Calculated properties

NiAs-type CuSn [P6₃/mmc], +1% [0001] uniaxial strain by LDA => DOS near E_F (about ±0.2 eV) 0.325 states/eV per atom, mean carrier speed at the Fermi energy 11.14 10⁵ m/s, E_strained − E_unstrained 1.028 meV atom⁻¹, uniaxial tensile stress (negative in compression) 1.554 GPa
15R-ZnS [R3m] by LDA (remark: doubtful: it includes the strain energy of another functional's geometry) => ΔE relative to P63mc (form 1) -0.39 meV atom⁻¹